monoclinic TlCa2SbO6 (P21/c, No. 14) (wavelength: 266, thickness: 1000, diameter: 30, bias: 2, gap: HSE06, bands: semilocal) was studied in HSE06, with r2SCAN's spin-orbit correction, where its calculated band gap energy E_g of the photodiode material equals 2.78 eV.
Within r2SCAN, trigonal CsKPdC2 (cesium potassium palladium carbide) (P3m1, No. 156) is found to have a net magnetization of 0.00 μ_B/atom.
Within r2SCAN, cubic ordered Mg0.5Hg0.25Cd0.25 (Fm-3m, No. 225) is found to have a net magnetization of 0.00 μ_B/atom.
A (112)-oriented surface of tetragonal OsBeGe (osmium beryllium germanide) (P4/nmm, No. 129) was studied in r2SCAN, where its work function equals 4.97 eV.
Within r2SCAN, a (100)-oriented monoclinic TiSi39C40 surface (Pm, No. 6) (remark: may be polar) is found to have a surface energy per unit area of 3.10 J/m^2.
trigonal ScAlTeO6 (P312, No. 149) was studied in HSE06, where its calculated band gap equals 5.30 eV.
tetragonal CoMnSe2 (cobalt manganese selenide) (P-4m2, No. 115) was studied in HSE06, where its calculated band gap equals 2.51 eV.
Within PBEsol, TlPt3O6 (Cmmm) is found to have a density of 12.07 g/cm^3, an energy relative to competing phases of 47 meV per atom and a density of states at the Fermi energy of 0.27 per eV per atom.
monoclinic GaPON2 (Cc, No. 9) was studied in HSE06, where its formation energy per atom equals -1.07 eV per atom.
A (012)-oriented surface of orthorhombic BaAg2Te2 (barium silver telluride) (Pnma, No. 62) was studied in r2SCAN+rVV10, where its surface energy per unit area equals 0.58 J/m^2.
The (113) surface of Ta2Fe2SnTe (P-4m2) (no spin) was studied in r2SCAN+rVV10, where its surface energy per unit area equals 2.56 J/m^2.
Within r2SCAN, a (001)-oriented tetragonal ordered Mg0.5Zn0.5Cl2 surface (I41cd, No. 110) is found to have a surface energy per unit area of 0.18 J/m^2.
a (01-18)-oriented rhombohedral ScTi2B4C surface (R-3m, No. 166) was studied in r2SCAN, where its work function equals 4.11 eV.
Within r2SCANh, HfZrO (Cmmm) is found to have a calculated band gap of 0.00 eV.
Within rev-vdW-DF2, rhombohedral TlSbTe2 (R-3m, No. 166) is found to have a calculated band gap of 0.08 eV.
Within HSE06, tetragonal LaMgBiO (lanthanum magnesium bismuth oxide) (P4/nmm, No. 129) is found to have a V/N of 23.6 A^3/atom.